First-principles data

r²SCAN run on rocksalt CdTe (Fm-3m, no. 225) finished: energy of formation = -0.40 eV per atom [lab value: CdTe (zincblende, F-43m): formation enthalpy = -22.1 kcal/mol]
GGA-PBE run on nickel silicide (Ni5Si3) (Pbam, no. 55) finished: energy of formation = -0.48 eV per atom
r²SCAN run on copper nickel oxide (CuNi4O5) (I4/m, no. 87) finished: density = 6.90 g/cm³, energy above competing phases = 44 meV/atom, cohesive energy = 4.71 eV/atom
r2SCAN+U run on Al2VO4(PO4) (C2, no. 5) finished: energy of formation = -2.84 eV per atom
r2SCAN+U+rVV10 run on Mn2I3Cl (C2, no. 5) finished: volume = 36.3 Å³ per atom
r²SCAN run on Ca2Y2SiS3 (Pmmn, no. 59) finished: net moment = 0.00 μB per atom
r²SCAN run on zirconium copper arsenide (Zr6CuAs2) (P-62m, no. 189) finished: volume = 19.8 Å³ per atom
r²SCAN run on Mn6Co13Ga4Al9 intermetallic (R-3m, no. 166) (remark: the magnetic order is undecided) finished: net moment = 0.00 μB per atom